Calculated properties

- amorphous InGaZnO4, O atom (bonded to 2 In, 1 Ga and 1 Zn; 3.89 Å from the defect) at interstitial H (charge -1; as H on metal; nearest metals Ga at 1.5 Å, Zn at 2.3 Å, Ga at 2.5 Å, Ga at 2.9 Å and Zn at 3.0 Å): DFT (r2SCAN) (remark: not checked against measurements; a learned potential made the glass; the structure isn't a minimum in HSE06; usually not the lowest form at this charge; without the cell's charged background, about 0.2 eV higher per unit of positive charge; with the core hole its sign may differ) initial-state O 1s binding-energy shift (relative to its element's mean in the defect-free film) 0.48 eV, initial-state O 1s binding-energy shift (relative to the same atom without the defect) 0.13 eV